Calculated properties

Formula; System; Theory; Remark; Activation energy relative to the separately adsorbed reactants [eV]
surface reaction CH3CNC(ads) + O(ads) → CH2CNC(ads) + OH(ads) on Ru(10-15); -; rev-vdW-DF2; this method missed its lab check; 1.63
the reaction Mo(PhEt)2* + O* → Mo(cyclo[C(CHCH3)CHCHCHCHCH])(PhEt)* + OH* on Mo(110) precovered with 4.6 O per nm²; 1.75 nm² cell, PhEt: ethylbenzene; rev-vdW-DF2; this method missed its lab check on clean surfaces' barriers; 1.59
reaction Rh(hfac)* + O* → Rh(CF3C(O)CC(CF3)O)* + OH* on Rh(111); hfac: hexafluoroacetylacetonate; RPBE//rev-vdW-DF2; -; 1.95
surface reaction C5H5* + O* → cyclo[CCHCHCHCH]* + OH* over Ir(111); -; RPBE//rev-vdW-DF2; -; 1.71